Simulation summary

Task: estimate the DFT-LDA result for rutile TiO<sub>2</sub>:Be (1 Be_Ti + 1 Be_i per 8 f.u.) (lowest-energy configuration found, relaxed to zero stress, space group P1, parent rutile axes with a ≤ b) (remark: not checked against measurements; the rutile cell is partly reconstructed; the cell is polar, so this may be a frozen ferroelectric's response; undoped rutile TiO2 comes out much too soft; includes local shifts around the defects).
Answer: polarization P from ionic displacements and formal charges 33.4 μC cm⁻²

Q: What does DFT-LDA give for a perovskite cell of 4 SrTiO<sub>3</sub> units with co-substitution of 1 Ti by Nb and 1 O by N (zero-stress geometry in P4, lowest-energy atomic arrangement found, axes chosen so that a<sub>pc</sub> ≤ b<sub>pc</sub> ≤ c<sub>pc</sub>) (remark: not checked against measurements; functionals disagree on whether it's polar; the cell is polar, so this may be a frozen ferroelectric's response; omits the quantum motion that keeps real SrTiO3 non-polar; includes local shifts around the defects)?
A: The polarization P from ionic displacements and formal charges is 15.4 μC cm⁻².

Q: What does DFT-LDA give for (Sc, H) co-doped rutile TiO<sub>2</sub> (1 Ti-site Sc and 1 interstitial H in 16 f.u.) (lowest-energy configuration found, relaxed to zero stress, space group P1, parent rutile axes with a ≤ b) (remark: not checked against measurements; the rutile cell can't hold a distortion that may lower it; functionals disagree on how polar it is; the cell is polar, so this may be a frozen ferroelectric's response; undoped rutile TiO2 comes out much too soft; includes local shifts around the defects)?
A: The polarization P from ionic displacements and formal charges is 3.8 μC cm⁻².

Task: estimate the r²SCAN+rVV10 result for perovskite SrTiO<sub>3</sub> with 1 Sr replaced by Mg in a supercell of 8 formula units (stress-free, space group Amm2, pseudocubic axes a ≤ b ≤ c) (remark: not checked against measurements; the cell is polar, so this may be a frozen ferroelectric's response; omits the quantum motion that keeps real SrTiO3 non-polar; includes local shifts around the defects).
Answer: polarization P from ionic displacements and formal charges 29.3 μC cm⁻²

Task: estimate the DFT (PBEsol) result for Ruddlesden-Popper Sr2TiO4 with 1 Ca for Sr in 4 formula units (stress-free, space group Cm, the ideal Ruddlesden-Popper cell's axes a ≤ b) (remark: not checked against measurements; the cell is polar, so this may be a frozen ferroelectric's response; includes local shifts around the defects).
Answer: polarization P from ionic displacements and formal charges 4.6 μC cm⁻²

Q: What does DFT-LDA give for rutile TiO<sub>2</sub> with 1 Ti replaced by Sn in a supercell of 8 formula units ((101)-oriented film, in-plane lattice fixed to that of MoO<sub>2</sub>, space group P1, axes as in undistorted rutile) (remark: not checked against measurements; for one orientation of the dopants; the cell is polar, so this may be a frozen ferroelectric's response; undoped rutile TiO2 comes out much too soft; includes local shifts around the defects)?
A: The polarization P from ionic displacements and formal charges is 4.5 μC cm⁻².

Task: estimate the DFT-LDA result for rutile TiO2 with 1 Ba for Ti and 2 Ta for Ti in 16 formula units (lowest arrangement found, stress-free, space group P1, the ideal rutile cell's axes a ≤ b) (remark: not checked against measurements; the rutile cell is partly reconstructed; the rutile cell can't hold a distortion that may lower it; the cell is polar, so this may be a frozen ferroelectric's response; undoped rutile TiO2 comes out much too soft; includes local shifts around the defects).
Answer: polarization P from ionic displacements and formal charges 18.5 μC cm⁻²

Q: What does DFT (PBEsol) give for a perovskite cell of 4 SrTiO<sub>3</sub> units with co-substitution of 1 Sr by La and 1 Ti by Al (configuration: lowest energy found, film orientation: (001), biaxial strain: 0%, space group: P1, axes: pseudocubic with a ≤ b) (remark: not checked against measurements; for one orientation of the dopants; the cell is polar, so this may be a frozen ferroelectric's response; omits the quantum motion that keeps real SrTiO3 non-polar; includes local shifts around the defects)?
A: The polarization P from ionic displacements and formal charges is 4.4 μC cm⁻².

Task: estimate the r²SCAN+rVV10 result for BaTiO<sub>3</sub> perovskite (+2% biaxial strain in the (110) film plane, Cm symmetry, axes of the pseudocubic cell with a ≤ b) (remark: not checked against measurements; the cell is polar, so this may be a frozen ferroelectric's response).
Answer: polarization P from ionic displacements and formal charges 29.1 μC cm⁻²

Task: estimate the DFT (PBEsol) result for rutile-structured TiO<sub>2</sub> with Sb-for-Ti and N-for-O substitutions (2 and 2, respectively, per 8-f.u. supercell) (most stable configuration found, cell and ions fully relaxed, Cm symmetry, ideal rutile axes (a ≤ b)) (remark: not checked against measurements; functionals disagree on whether it's polar; the cell is polar, so this may be a frozen ferroelectric's response; undoped rutile TiO2 comes out much too soft; includes local shifts around the defects).
Answer: polarization P from ionic displacements and formal charges 9.3 μC cm⁻²

Task: estimate the DFT (PBEsol) result for a perovskite-type SrTiO<sub>3</sub>/LaScO<sub>3</sub> superlattice with (110) interfaces ((m, n) = (1, 1) cation planes, stress σ = 0, SG P21, a<sub>pc</sub> ≤ b<sub>pc</sub>) (remark: not checked against measurements; the cell is polar, so this may be a frozen ferroelectric's response; omits the quantum motion that keeps real SrTiO3 non-polar).
Answer: polarization P from ionic displacements and formal charges 10.5 μC cm⁻²

Q: What does DFT-LDA give for a rutile cell of 16 TiO<sub>2</sub> formula units in which 1 Ca and 2 Ta occupy Ti sites (lowest-energy configuration found, relaxed to zero stress, space group P1, parent rutile axes with a ≤ b) (remark: not checked against measurements; the rutile cell can't hold a distortion that may lower it; functionals disagree on how polar it is; the cell is polar, so this may be a frozen ferroelectric's response; undoped rutile TiO2 comes out much too soft; includes local shifts around the defects)?
A: The polarization P from ionic displacements and formal charges is 4.1 μC cm⁻².